Calculated properties

* hydrolysis of the Si–H bond of the silicon cluster model Si(SiH₃)₃-H in water, extra explicit H2O: 2, medium: pure water, mechanism: direct with no adduct: PBE0-D3(BJ)/SMD//B3LYP-D4 (remark: this method missed its lab check; the change with temperature is unreliable) log10 of the pseudo-first-order Eyring rate constant per bond in s⁻¹ at 80 °C in pure water -9.6, log10 of the pseudo-first-order Eyring rate constant per bond in s⁻¹ at 160 °C in pure water -7.1
* aqueous H₂O₂ + F⁻ oxidation of the Si–C bond of Si(OH)F₂–CH₃, a cluster model of low-κ OSG, stepwise oxidation mechanism, with 3 additional explicit waters, etchant as a preformed complex at 1 M: PBE0-D3(BJ)/SMD//B3LYP-D4 (remark: this method missed its lab check; the change with temperature is unreliable) log10(k_Eyring/s⁻¹) per bond at 80 °C with 1 mol/L pre-associated etchant -5.2